Calculated properties

When BaPb2Bi2Sb2 (#166) is calculated with DFT-r2SCAN, the net magnetic moment is 0.00 μB/atom.
When Sr2H2IBr (#99) is calculated with r2SCAN+rVV10, the net magnetic moment is 0.00 μB/atom.
When HfI2Cl2 (#13) is calculated with HSE06+D3, the net magnetic moment is 0.00 μB/atom.
We ran r2SCAN+rVV10 on TlPN2 (#122) and found that its net magnetic moment is 0.00 μB/atom.
We ran r2SCAN+rVV10 on Y8Ru4N3 (#99) (remark: the magnetic order is undecided) and found that its net magnetic moment is 0.10 μB/atom.
We ran r2SCAN+rVV10 on Cs3SbS3 (#198) and found that its net magnetic moment is 0.00 μB/atom.
We ran r2SCAN+rVV10 on Sr2H3I (#164) and found that its net magnetic moment is 0.00 μB/atom.
When LuScH2Cl2 (R3m) is calculated with r2SCAN+rVV10, the net magnetic moment is 0.00 μB/atom.
We ran DFT-HSE06 on Li5AgAs2 (#115) and found that its net magnetic moment is 0.00 μB/atom.
We ran DFT-r2SCAN on CsLuCdTe3 (#63) and found that its net magnetic moment is 0.00 μB/atom.
When HfTi2Os3 (#123) is calculated with DFT-r2SCAN, the net magnetic moment is 0.00 μB/atom.
When LuTiNbO6 (#146) is calculated with DFT-HSE06, the net magnetic moment is 0.00 μB/atom.
When Al3CrO4(OH)4 (#160) is calculated with r2SCAN+U+rVV10, the net magnetic moment is 0.00 μB/atom.
We ran DFT-r2SCAN on Na2ZrTeO6 (#148) and found that its net magnetic moment is 0.00 μB/atom.
When Y2NbN3 (#71) is calculated with DFT-r2SCAN, the net magnetic moment is 0.00 μB/atom.
We ran DFT-r2SCAN on Ti2WGe2 (#71) and found that its net magnetic moment is 0.00 μB/atom.
When cesium dibromoiodide (CsIBr2) (#166) is calculated with rev-vdW-DF2, the net magnetic moment is 0.00 μB/atom.
We ran r2SCAN+D3 on beta-antimony tribromide and found that its net magnetic moment is 0.00 μB/atom.
We ran DFT-r2SCAN on NbOBrCl (#15) and found that its net magnetic moment is 0.00 μB/atom.
When MgCoRhO4 (Imma) is calculated with DFT-r2SCAN, the net magnetic moment is 0.00 μB/atom.
When RbAuC4 (#51) is calculated with r2SCAN+rVV10, the net magnetic moment is 0.00 μB/atom.
We ran DFT-r2SCAN on stannite-type CuMn2InSe4 (I-42m) and found that its net magnetic moment is 0.00 μB/atom.
When ScHf2Os3Si3 (Amm2) is calculated with r2SCAN+rVV10, the net magnetic moment is 0.00 μB/atom.
We ran r2SCAN+rVV10 on RbTlIn3Br5 (#1) and found that its net magnetic moment is 0.00 μB/atom.